Calculated properties

We ran B2GP-PLYP-D3(BJ)//ωB97X-D3(BJ) on the gas-phase dissociation ScCp2Br → ScCpBr + Cp (remark: not checked against measurements) and found that its BDE(0 K) is 4.44 eV.
When the gas-phase dissociation SbMe2(NEtMe) → SbMe2 + NEtMe is calculated with CCSD(T)//ωB97X-D3(BJ) (remark: not checked against measurements), the BDE(0 K) is 2.28 eV.
We ran CCSD(T)//ωB97X-D3(BJ) on the splitting of a free In(SiCl3)Cl2 molecule into neutral In(SiCl3)Cl and Cl fragments (remark: not checked against measurements) and found that its BDE(0 K) is 3.80 eV.
When the gas-phase dissociation ZrH(vinyl)3 → ZrH(vinyl)2 + C2H3 is calculated with PBE0-D3(BJ)//ωB97X-D3(BJ) (remark: not checked against measurements), the BDE(0 K) is 3.37 eV.
We ran CCSD(T)//ωB97X-D3(BJ) on the gas-phase dissociation ZnH(NHtBu) → Zn(NHtBu) + H (remark: not checked against measurements) and found that its BDE(0 K) is 3.51 eV.
We ran ωB97M-V//ωB97X-D3(BJ) on gas-phase decomplexation of pyridine from SbCl3(py) (py: pyridine) (remark: not checked against measurements) and found that its BDE(0 K) is 0.51 eV.
When the gas-phase dissociation Zr(tBu)(OMe)3 → Zr(OMe)3 + tBu is calculated with B2GP-PLYP-D3(BJ)//ωB97X-D3(BJ) (remark: not checked against measurements), the BDE(0 K) is 2.66 eV.
We ran r2SCAN-D4//ωB97X-D3(BJ) on the gas-phase dissociation PH2(NiPr2) → PH(NiPr2) + H (remark: not checked against measurements) and found that its BDE(0 K) is 2.92 eV.
We ran CCSD(T)//ωB97X-D3(BJ) on the gas-phase dissociation Y(NH2)(OEt)2 → Y(NH2)(OEt) + OEt (remark: not checked against measurements; a structure keeps a stray imaginary mode) and found that its BDE(0 K) is 4.91 eV.
We ran CCSD(T)//ωB97X-D3(BJ) on the gas-phase dissociation PtMe3(NH2) → PtMe3 + NH2 (remark: not checked against measurements) and found that its BDE(0 K) is 2.66 eV.
We ran ωB97M-V//ωB97X-D3(BJ) on the gas-phase dissociation SbCl2(OiPr) → SbCl(OiPr) + Cl (remark: not checked against measurements) and found that its BDE(0 K) is 3.56 eV.
We ran CCSD(T)//ωB97X-D3(BJ) on the gas-phase dissociation Ga(NHMe)3 → Ga(NHMe)2 + NHMe (remark: not checked against measurements) and found that its BDE(0 K) is 3.59 eV.